Calculated properties

crystal; symmetry; case; functional; remark; substitution energy [eV]
NiAl2O4; I41/amd; Hf substituting for Al, 1 in 8; GGA-PBEsol; doubtful; -0.52
MgLa₂Si₂; P4/mbm; Ba_La, 1 in 12; PET-OMat-S (machine-learned potential); -; 1.35
Ag6InSb; P-6m2; Cd substituting for Ag (site 1 of 2), 1 in 18; r²SCAN; doubtful; 0.05
Nb₄MoCN₄; P3m1; vanadium substituting for Nb (site 2 of 4), 1 in 16; TM; doubtful: it includes the strain energy of another functional's geometry; 0.33
Y₂Ir₄NiGa₃; C222; Au_Ir (site 1 of 3), 1 in 12; GGA-PBEsol; -; -0.03
Ti₄GaSn; P6̄m2; Al_Ga, 1 in 6; r²SCAN+SOC; doubtful: it includes the strain energy of another functional's geometry; 0.25
Rh₇Pt; Fm3̄m; Pd_Pt, 1 in 4; r²SCAN+rVV10; -; 0.44
Zn2GeO4; R-3; Ga substituting for Ge, 1 in 6; GGA-PBEsol; -; 1.90
Ca2VIr3; P63/mmc; Ti substituting for V, 1 in 6; r²SCAN+SOC; -; -0.73
Y₅N; R3̄m; P_N, 1 in 4; GGA-PBEsol; -; 1.05
WFe₄Zn; F4̄3m; Au_Fe, 1 in 16; PET-OMat-S (machine-learned potential); -; 1.50
CuAl2-type Ta₂Ni; -; Na_Ta, 1 in 16; HSE; -; 3.72
MgTi5N6; C2/m; Bi substituting for Ti (site 1 of 3), 1 in 15; r²SCAN; -; 9.38
MgRhGa; P31m; Sn substituting for Mg, 1 in 9; GGA-PBEsol; -; 0.09
Ca4SeTe3; Cmmm; S substituting for Se, 1 in 4; GGA-PBEsol; -; -0.12
Ba2WO3F4; Cc; Cl substituting for F (site 3 of 4), 1 in 16; r²SCAN+SOC; doubtful: it includes the strain energy of another functional's geometry; 2.28
Cu₄GaP₁₀; R3m; Li_Cu (6-fold site), 1 in 8; PET-OMat-S (machine-learned potential); -; -0.66
Sc₂CoSiGe; C2/m; Zr_Sc (6-fold site), 1 in 12; HSE; -; -0.02
Hg₅SSeTe₃; Cm; Bi_Te (site 3 of 3), 1 in 9; GGA-PBEsol; -; 1.10
stannite Cu₂HgSnTe₄; -; Fe_Cu, 1 in 8; PET-OMat-S+D3(BJ) (machine-learned potential); -; 0.73
Ti3CuAl2; P2/m; Ni substituting for Cu, 1 in 4; MACE-MPA-0 (machine-learned potential); -; -0.49
Hf4ZrS8Te2; P3m1; As substituting for S (site 2 of 8), 1 in 24; MACE-MPA-0 (machine-learned potential); doubtful: it includes the strain energy of another functional's geometry; 2.41
Pt₅GaBi; P4/mmm; Sb_Bi, 1 in 4; r²SCAN; -; -0.87
Zr₅CoPb₃; P6₃/mcm; Ni_Co, 1 in 4; PET-OMat-S (machine-learned potential); -; -0.28